First-principles data

formula  symmetry  system  method  remark  high-frequency dielectric constant with the band gap corrected to the HSE06 value  ε_static (Eg widened to the HSE06 value)
Be4Te3S  I-42m  carriers: holes  PBEsol, with the gap widened to HSE06's  -  6.4  7.9
Li4In3AlSi4  P-43m  carriers: holes  PBEsol, with the gap widened to HSE06's  -  18.1  23.1
Cd2GeSiP4  I-4  carriers: holes  PBEsol, with the gap widened to HSE06's  -  9.9  12.4
NaPrCd2S4  P-3m1  carriers: electrons  PBEsol, with the gap widened to HSE06's  4f levels left out  5.1  13.8